Calculated properties

With TASK, we obtain for a •As≡Ga2Al dangling bond with an added F, near the Al2O3/GaAs(001) interface with As termination (1.0 Å from interface 2 on the GaAs side, bottom As-terminated GaAs(001) surface in contact with Al2O3) (remark: one site in one model; shallow levels aren't counted; a lower structure may be missing; the passivant doesn't stay bonded at the defect; includes a wider rearrangement of the stack; the defect moves or rebonds away from this site) a stable charge state q at EF = EV (GaAs) of -1 e and a most stable defect charge when the Fermi energy is at the bottom of the GaAs conduction band of -2 e.